Calculated properties

Q: What does Boltzmann equation in PET-MAD, on a structure that the potential relaxed and DFT didn't give for NaScSe2 (R-3m) (temperature: 300, grain: 20)?
A: The orientationally averaged κph at room temperature from the BTE with MLIP force constants is 5.11 W/mK, the lattice contribution to the thermal conductivity at room temperature, maximum over all directions (Boltzmann transport, machine-learnt potential) is 6.49 W/mK, the lowest principal lattice thermal conductivity (LTC) at room temperature from a phonon BTE calculation with a machine learning potential (MLP) is 2.35 W/mK, the anisotropy factor κ_lat(max)/κ_lat(min) at room temperature from the BTE with MLIP force constants is 2.76, the mean phonon thermal conductivity κph at room temperature for isotopically pure material (Boltzmann transport, machine-learned force field) is 5.23 W/mK and the phonon ⟨Γ/ω⟩ at room temperature (MLIP, BTE) is 1.80 %.

Task: estimate the Boltzmann equation in PET-MAD, on a structure that the potential relaxed and DFT didn't result for Be2CdPo3 (Fdd2) (temperature: 300).
Answer: orientationally averaged κph at room temperature from the BTE with MLIP force constants 4.48 W/mK, lattice contribution to the thermal conductivity at room temperature, maximum over all directions (Boltzmann transport, machine-learnt potential) 4.90 W/mK, lowest principal lattice thermal conductivity (LTC) at room temperature from a phonon BTE calculation with a machine learning potential (MLP) 3.99 W/mK, anisotropy factor κ_lat(max)/κ_lat(min) at room temperature from the BTE with MLIP force constants 1.23, mean phonon thermal conductivity κph at room temperature for isotopically pure material (Boltzmann transport, machine-learned force field) 4.49 W/mK and phonon ⟨Γ/ω⟩ at room temperature (MLIP, BTE) 1.19 %

Task: estimate the Boltzmann equation in PET-OMat, on a structure that the potential relaxed and DFT didn't result for NdRbTe2 (P6_3/mmc) (temperature: 300).
Answer: orientationally averaged κph at room temperature from the BTE with MLIP force constants 1.57 W/mK, lattice contribution to the thermal conductivity at room temperature, maximum over all directions (Boltzmann transport, machine-learnt potential) 1.92 W/mK, lowest principal lattice thermal conductivity (LTC) at room temperature from a phonon BTE calculation with a machine learning potential (MLP) 0.87 W/mK, anisotropy factor κ_lat(max)/κ_lat(min) at room temperature from the BTE with MLIP force constants 2.21, mean phonon thermal conductivity κph at room temperature for isotopically pure material (Boltzmann transport, machine-learned force field) 1.59 W/mK and phonon ⟨Γ/ω⟩ at room temperature (MLIP, BTE) 2.02 %

Q: What does Boltzmann equation in PET-MAD, on a structure that the potential relaxed and DFT didn't give for KHgAuSnTe4 (C2) (temperature: 300)?
A: The orientationally averaged κph at room temperature from the BTE with MLIP force constants is 0.38 W/mK, the lattice contribution to the thermal conductivity at room temperature, maximum over all directions (Boltzmann transport, machine-learnt potential) is 0.63 W/mK, the lowest principal lattice thermal conductivity (LTC) at room temperature from a phonon BTE calculation with a machine learning potential (MLP) is 0.24 W/mK, the anisotropy factor κ_lat(max)/κ_lat(min) at room temperature from the BTE with MLIP force constants is 2.58, the mean phonon thermal conductivity κph at room temperature for isotopically pure material (Boltzmann transport, machine-learned force field) is 0.39 W/mK and the phonon ⟨Γ/ω⟩ at room temperature (MLIP, BTE) is 4.74 %.

Q: What does Boltzmann equation in PET-MAD, on a structure that the potential relaxed and DFT didn't give for Mg2SeTe (I-42d) (temperature: 300)?
A: The orientationally averaged κph at room temperature from the BTE with MLIP force constants is 11.54 W/mK, the lattice contribution to the thermal conductivity at room temperature, maximum over all directions (Boltzmann transport, machine-learnt potential) is 11.86 W/mK, the lowest principal lattice thermal conductivity (LTC) at room temperature from a phonon BTE calculation with a machine learning potential (MLP) is 10.88 W/mK, the anisotropy factor κ_lat(max)/κ_lat(min) at room temperature from the BTE with MLIP force constants is 1.09, the mean phonon thermal conductivity κph at room temperature for isotopically pure material (Boltzmann transport, machine-learned force field) is 12.15 W/mK and the phonon ⟨Γ/ω⟩ at room temperature (MLIP, BTE) is 0.64 %.

Q: What does Boltzmann equation in PET-OMat, on a structure that the potential relaxed and DFT didn't give for Na2NiO4Pb (P4_122) (temperature: 300) (remark: without scattering by spins)?
A: The orientationally averaged κph at room temperature from the BTE with MLIP force constants is 3.54 W/mK, the lattice contribution to the thermal conductivity at room temperature, maximum over all directions (Boltzmann transport, machine-learnt potential) is 3.58 W/mK, the lowest principal lattice thermal conductivity (LTC) at room temperature from a phonon BTE calculation with a machine learning potential (MLP) is 3.46 W/mK, the anisotropy factor κ_lat(max)/κ_lat(min) at room temperature from the BTE with MLIP force constants is 1.04, the mean phonon thermal conductivity κph at room temperature for isotopically pure material (Boltzmann transport, machine-learned force field) is 3.55 W/mK and the κ_lat (a axis, 300 K, MLIP-BTE) is 3.58 W/mK.

Task: estimate the Boltzmann equation in PET-MAD, on a structure that the potential relaxed and DFT didn't result for BaHfSe3 (Pnma) (temperature: 300).
Answer: orientationally averaged κph at room temperature from the BTE with MLIP force constants 1.77 W/mK, lattice contribution to the thermal conductivity at room temperature, maximum over all directions (Boltzmann transport, machine-learnt potential) 2.80 W/mK, lowest principal lattice thermal conductivity (LTC) at room temperature from a phonon BTE calculation with a machine learning potential (MLP) 1.19 W/mK, anisotropy factor κ_lat(max)/κ_lat(min) at room temperature from the BTE with MLIP force constants 2.35, mean phonon thermal conductivity κph at room temperature for isotopically pure material (Boltzmann transport, machine-learned force field) 1.79 W/mK and phonon ⟨Γ/ω⟩ at room temperature (MLIP, BTE) 1.88 %

Q: What does Boltzmann equation in PET-MAD, on a structure that the potential relaxed and DFT didn't give for Mg3In2As4 (P-3m1) (temperature: 300)?
A: The orientationally averaged κph at room temperature from the BTE with MLIP force constants is 1.33 W/mK, the lattice contribution to the thermal conductivity at room temperature, maximum over all directions (Boltzmann transport, machine-learnt potential) is 1.71 W/mK, the lowest principal lattice thermal conductivity (LTC) at room temperature from a phonon BTE calculation with a machine learning potential (MLP) is 0.57 W/mK, the anisotropy factor κ_lat(max)/κ_lat(min) at room temperature from the BTE with MLIP force constants is 3.01, the mean phonon thermal conductivity κph at room temperature for isotopically pure material (Boltzmann transport, machine-learned force field) is 1.35 W/mK and the phonon ⟨Γ/ω⟩ at room temperature (MLIP, BTE) is 6.70 %.

Q: What does Boltzmann equation in PET-MAD, on a structure that the potential relaxed and DFT didn't give for zinc blende SZn (F-43m) (temperature: 300)?
A: The orientationally averaged κph at room temperature from the BTE with MLIP force constants is 44.71 W/mK, the lattice contribution to the thermal conductivity at room temperature, maximum over all directions (Boltzmann transport, machine-learnt potential) is 44.71 W/mK, the lowest principal lattice thermal conductivity (LTC) at room temperature from a phonon BTE calculation with a machine learning potential (MLP) is 44.71 W/mK, the anisotropy factor κ_lat(max)/κ_lat(min) at room temperature from the BTE with MLIP force constants is 1.00, the mean phonon thermal conductivity κph at room temperature for isotopically pure material (Boltzmann transport, machine-learned force field) is 51.32 W/mK and the phonon ⟨Γ/ω⟩ at room temperature (MLIP, BTE) is 1.84 %.
Experiment gives it a thermal conductivity of 27 W/(m K) (m-SZn grade).

Q: What does Boltzmann equation in PET-MAD, on a structure that the potential relaxed and DFT didn't give for Al2As3Ga (P3m1) (temperature: 300)?
A: The orientationally averaged κph at room temperature from the BTE with MLIP force constants is 42.71 W/mK, the lattice contribution to the thermal conductivity at room temperature, maximum over all directions (Boltzmann transport, machine-learnt potential) is 45.98 W/mK, the lowest principal lattice thermal conductivity (LTC) at room temperature from a phonon BTE calculation with a machine learning potential (MLP) is 36.17 W/mK, the anisotropy factor κ_lat(max)/κ_lat(min) at room temperature from the BTE with MLIP force constants is 1.27, the mean phonon thermal conductivity κph at room temperature for isotopically pure material (Boltzmann transport, machine-learned force field) is 43.27 W/mK and the phonon ⟨Γ/ω⟩ at room temperature (MLIP, BTE) is 0.35 %.

Task: estimate the Boltzmann equation in PET-MAD, on a structure that the potential relaxed and DFT didn't result for Mg2SSe (R3m) (temperature: 300).
Answer: orientationally averaged κph at room temperature from the BTE with MLIP force constants 21.51 W/mK, lattice contribution to the thermal conductivity at room temperature, maximum over all directions (Boltzmann transport, machine-learnt potential) 24.10 W/mK, lowest principal lattice thermal conductivity (LTC) at room temperature from a phonon BTE calculation with a machine learning potential (MLP) 16.35 W/mK, anisotropy factor κ_lat(max)/κ_lat(min) at room temperature from the BTE with MLIP force constants 1.47, mean phonon thermal conductivity κph at room temperature for isotopically pure material (Boltzmann transport, machine-learned force field) 23.15 W/mK and phonon ⟨Γ/ω⟩ at room temperature (MLIP, BTE) 0.65 %

Task: estimate the Boltzmann equation in PET-MAD, on a structure that the potential relaxed and DFT didn't result for Mg2O16Zr7 (P-1) (temperature: 300).
Answer: orientationally averaged κph at room temperature from the BTE with MLIP force constants 2.19 W/mK, lattice contribution to the thermal conductivity at room temperature, maximum over all directions (Boltzmann transport, machine-learnt potential) 2.38 W/mK, lowest principal lattice thermal conductivity (LTC) at room temperature from a phonon BTE calculation with a machine learning potential (MLP) 2.00 W/mK, anisotropy factor κ_lat(max)/κ_lat(min) at room temperature from the BTE with MLIP force constants 1.19, mean phonon thermal conductivity κph at room temperature for isotopically pure material (Boltzmann transport, machine-learned force field) 2.20 W/mK and phonon ⟨Γ/ω⟩ at room temperature (MLIP, BTE) 3.58 %

Task: estimate the Boltzmann equation in PET-MAD, on a structure that the potential relaxed and DFT didn't result for CdGeN2 (Pna2_1) (temperature: 300).
Answer: orientationally averaged κph at room temperature from the BTE with MLIP force constants 25.13 W/mK, lattice contribution to the thermal conductivity at room temperature, maximum over all directions (Boltzmann transport, machine-learnt potential) 26.66 W/mK, lowest principal lattice thermal conductivity (LTC) at room temperature from a phonon BTE calculation with a machine learning potential (MLP) 23.84 W/mK, anisotropy factor κ_lat(max)/κ_lat(min) at room temperature from the BTE with MLIP force constants 1.12, mean phonon thermal conductivity κph at room temperature for isotopically pure material (Boltzmann transport, machine-learned force field) 26.06 W/mK and phonon ⟨Γ/ω⟩ at room temperature (MLIP, BTE) 0.77 %

Q: What does Boltzmann equation in PET-MAD, on a structure that the potential relaxed and DFT didn't give for SnAs3 (Pnnm) (temperature: 300)?
A: The orientationally averaged κph at room temperature from the BTE with MLIP force constants is 9.32 W/mK, the lattice contribution to the thermal conductivity at room temperature, maximum over all directions (Boltzmann transport, machine-learnt potential) is 21.65 W/mK, the lowest principal lattice thermal conductivity (LTC) at room temperature from a phonon BTE calculation with a machine learning potential (MLP) is 2.02 W/mK, the anisotropy factor κ_lat(max)/κ_lat(min) at room temperature from the BTE with MLIP force constants is 10.71, the mean phonon thermal conductivity κph at room temperature for isotopically pure material (Boltzmann transport, machine-learned force field) is 9.55 W/mK and the phonon ⟨Γ/ω⟩ at room temperature (MLIP, BTE) is 0.59 %.

Task: estimate the Boltzmann equation in PET-MAD, on a structure that the potential relaxed and DFT didn't result for BCu2GaSe4 (I-4) (temperature: 300).
Answer: orientationally averaged κph at room temperature from the BTE with MLIP force constants 5.00 W/mK, lattice contribution to the thermal conductivity at room temperature, maximum over all directions (Boltzmann transport, machine-learnt potential) 5.43 W/mK, lowest principal lattice thermal conductivity (LTC) at room temperature from a phonon BTE calculation with a machine learning potential (MLP) 4.79 W/mK, anisotropy factor κ_lat(max)/κ_lat(min) at room temperature from the BTE with MLIP force constants 1.14, mean phonon thermal conductivity κph at room temperature for isotopically pure material (Boltzmann transport, machine-learned force field) 5.11 W/mK and phonon ⟨Γ/ω⟩ at room temperature (MLIP, BTE) 1.97 %

Task: estimate the Boltzmann equation in PET-MAD, on a structure that the potential relaxed and DFT didn't result for BeMgTe2 (P-4m2) (temperature: 300).
Answer: orientationally averaged κph at room temperature from the BTE with MLIP force constants 22.09 W/mK, lattice contribution to the thermal conductivity at room temperature, maximum over all directions (Boltzmann transport, machine-learnt potential) 23.88 W/mK, lowest principal lattice thermal conductivity (LTC) at room temperature from a phonon BTE calculation with a machine learning potential (MLP) 18.50 W/mK, anisotropy factor κ_lat(max)/κ_lat(min) at room temperature from the BTE with MLIP force constants 1.29, mean phonon thermal conductivity κph at room temperature for isotopically pure material (Boltzmann transport, machine-learned force field) 24.90 W/mK and phonon ⟨Γ/ω⟩ at room temperature (MLIP, BTE) 0.68 %